First-principles data

[r2SCAN+rVV10] P63/mmc Ti(10-10) on Im-3m Cr(100): work of separation = 4.15 J/m², shortest distance across = 2.50 Å, contact potential = 0.00 eV
[r2SCAN+rVV10] ZrAl₃(001)/CaZn₂As₂(10-11) junction (remark: this method failed a lab check: work of separation): work of separation = 1.46 J/m²
[DFT (r2SCAN)] Ni₃Sn₄ deposited on GaSb(110): interface energy = 0.73 J/m²
[DFT (r2SCAN)] a-Zr₀.₈Y₀.₂O₁.₉/Ge (remark: a learned potential made the glass; this method failed its lab check): insulator density = 5.352 g/cm³, insulator's optical permittivity = 4.465